First-principles data

* CoRhAgCu [P1]: DFT-PBEsol DOS within ~0.4 eV of EF 0.985 states/eV per atom, spin polarisation in the vicinity of the Fermi level -40.78 %, largest local spin magnetic moment μ_spin 1.829 μB, mixing enthalpy with respect to Cm Co2AgCu and Cm Rh2AgCu -7.707 meV/atom
* Zr4Co7Ge6 [Im-3m], Ta substituting for Zr, 1 in 8: SCAN DOS within ~0.4 eV of EF 0.512 states/eV per atom
* Hf5CN4 [R-3m], neutral O interstitial (O_i), 30-atom cell: TPSS DOS within ~0.4 eV of EF 0.225 states/eV per atom
* Ti2Rh [I4/mcm]: DFT-PBEsol DOS within ~0.4 eV of EF 1.528 states/eV per atom